DFT results

| Crystal | System | Theory | Remark | Result |
|---|---|---|---|---|
| Si substituting for one N atom in the outermost layer of the TiN(100) surface | Si moves off-site on relaxation | BEEF-vdW on rescaled rev-vdW-DF2 geometries | the same calculation in rev-vdW-DF2 missed its lab check on pure metals | E$_{f}$(Si_N) with μ_Si from bulk Si and μ_N = E(NH$_{3}$, g) − 3/2 E(H$_{2}$) 1.63 eV |
| clean Si$_{0.5}$Ge$_{0.5}$(100) with the p(2×2) buckled-dimer reconstruction | one impact of a neutral 15 eV Ar atom, 0° incidence, aimed 0.1 Å from the midpoint of the widest opening between the uppermost atoms, line of flight 0.51 Å from a Ge atom lying 2.9 Å beneath the top and 1.52 Å from another Ge atom lying 4.3 Å beneath the top, T$_{slab}$ = 0 K, depths below the topmost host atom (negative above) | r²SCAN molecular dynamics | one trajectory, not a mean | instantaneous separation r between the projectile and its nearest neighbour at 1.3 fs 3.90 Å; instantaneous separation r between the projectile and its nearest neighbour at 8.9 fs 3.57 Å; instantaneous separation r between the projectile and its nearest neighbour at 16.6 fs 3.06 Å; instantaneous separation r between the projectile and its nearest neighbour at 24.4 fs 2.61 Å; instantaneous separation r between the projectile and its nearest neighbour at 32.7 fs 2.28 Å; instantaneous separation r between the projectile and its nearest neighbour at 45.8 fs 1.93 Å |